Simulation summary

r2SCAN+rVV10 gives monoclinic C<sub>5</sub>H<sub>8</sub>BrCuF<sub>2</sub>NO<sub>2</sub> (P2<sub>1</sub>/m, No. 11) a density-of-states mass of conduction electrons of 22 m_e, an electron effective density of states (Nc) at room temperature of 2.7e+21 cm^-3, an energy of the next same-spin conduction band above the lowest conduction band of 1.24 eV, a hole effective mass of 40 m_e, a m*<sub>DOS</sub>,h of 22 m_e and an effective density of states in the valence band at room temperature of 2.5e+21 cm^-3.
r2SCAN+rVV10 gives triclinic C<sub>12</sub>H<sub>14</sub>ClN<sub>5</sub>O<sub>4</sub> (P-1, No. 2) a density-of-states mass of conduction electrons of 7.6 m_e, an electron effective density of states (Nc) at room temperature of 5.2e+20 cm^-3, an energy offset of the second conduction band from the first of 0.06 eV, a hole effective mass of 26 m_e, a m*<sub>DOS</sub>,h of 11 m_e and an effective density of states in the valence band at room temperature of 8.8e+20 cm^-3.
r2SCAN predicts that trigonal SrPrIO<sub>6</sub> (P-31c, No. 163) has a density-of-states mass of conduction electrons of 0.68 m_e, an electron effective density of states (Nc) at room temperature of 1.4e+19 cm^-3, an energy offset of the second conduction band from the first of 0.44 eV, a hole effective mass of 6.3 m_e, a m*<sub>DOS</sub>,h of 8.5 m_e and an effective density of states in the valence band at room temperature of 6.2e+20 cm^-3.
r2SCAN+rVV10 predicts that orthorhombic Pb<sub>3</sub>SnTe<sub>4</sub> (Pmn2<sub>1</sub>, No. 31) has a density-of-states mass of conduction electrons of 1.5 m_e, an electron effective density of states (Nc) at room temperature of 4.8e+19 cm^-3, an energy offset of the second conduction band from the first of 0.00 eV, a hole effective mass of 0.40 m_e, a m*<sub>DOS</sub>,h of 1.4 m_e and an effective density of states in the valence band at room temperature of 4.1e+19 cm^-3.
r2SCAN+U gives Cs2MnF5 (P4/mmm) a density-of-states mass of conduction electrons of 16 m_e, an electron effective density of states (Nc) at room temperature of 1.6e+21 cm^-3, an energy of the next same-spin conduction band above the lowest conduction band of 1.93 eV, a hole effective mass of 3.1 m_e, a m*<sub>DOS</sub>,h of 12 m_e and an effective density of states in the valence band at room temperature of 1e+21 cm^-3.
r2SCAN+U gives monoclinic MnGa<sub>2</sub>MoO<sub>6</sub> (C2/c, No. 15) a density-of-states mass of conduction electrons of 11 m_e, an electron effective density of states (Nc) at room temperature of 9.5e+20 cm^-3, an energy of the next same-spin conduction band above the lowest conduction band of 0.91 eV, a hole effective mass of 6.8 m_e, a m*<sub>DOS</sub>,h of 9.4 m_e and an effective density of states in the valence band at room temperature of 7.2e+20 cm^-3.
r2SCAN+rVV10 gives hexagonal Ba<sub>3</sub>Sb<sub>2</sub>P (P-62m, No. 189) a density-of-states mass of conduction electrons of 0.58 m_e, an electron effective density of states (Nc) at room temperature of 1.1e+19 cm^-3, an energy offset of the second conduction band from the first of 0.23 eV, a hole effective mass of 0.77 m_e, a m*<sub>DOS</sub>,h of 1.2 m_e and an effective density of states in the valence band at room temperature of 3.4e+19 cm^-3.
r2SCAN+U+rVV10 gives monoclinic Cs<sub>2</sub>AgVCl<sub>6</sub> (C2/m, No. 12) a density-of-states mass of conduction electrons of 12 m_e, an electron effective density of states (Nc) at room temperature of 1e+21 cm^-3, an energy of the next same-spin conduction band above the lowest conduction band of 1.23 eV, a hole effective mass of 13 m_e, a m*<sub>DOS</sub>,h of 10 m_e and an effective density of states in the valence band at room temperature of 8.2e+20 cm^-3.
r2SCAN+rVV10 gives K4BiPu3S8 (R-3m) a density-of-states mass of conduction electrons of 15 m_e, an electron effective density of states (Nc) at room temperature of 1.5e+21 cm^-3, an energy of the next same-spin conduction band above the lowest conduction band of 0.00 eV, an energy separation to the opposite-spin conduction band minimum of 0.65 eV, a m*<sub>DOS</sub>,h of 22 m_e and an effective density of states in the valence band at room temperature of 2.5e+21 cm^-3.
r2SCAN predicts that rhombohedral SrCa<sub>6</sub>O(PO<sub>4</sub>)<sub>4</sub> (R-3m, No. 166) has a density-of-states mass of conduction electrons of 0.62 m_e, an electron effective density of states (Nc) at room temperature of 1.2e+19 cm^-3, an energy offset of the second conduction band from the first of 1.12 eV, a hole effective mass of 15 m_e, a m*<sub>DOS</sub>,h of 26 m_e and an effective density of states in the valence band at room temperature of 3.4e+21 cm^-3.
r2SCAN gives KInW2O8 (P-3m1) a density-of-states mass of conduction electrons of 11 m_e, an electron effective density of states (Nc) at room temperature of 8.9e+20 cm^-3, an energy offset of the second conduction band from the first of 0.22 eV, a hole effective mass of 3.6 m_e, a m*<sub>DOS</sub>,h of 9.5 m_e and an effective density of states in the valence band at room temperature of 7.4e+20 cm^-3.
r2SCAN+U gives triclinic LiMnP<sub>4</sub>O<sub>12</sub> (P1, No. 1) a density-of-states mass of conduction electrons of 11 m_e, an electron effective density of states (Nc) at room temperature of 8.8e+20 cm^-3, an energy of the next same-spin conduction band above the lowest conduction band of 2.02 eV, a hole effective mass of 24 m_e, a m*<sub>DOS</sub>,h of 13 m_e and an effective density of states in the valence band at room temperature of 1.2e+21 cm^-3.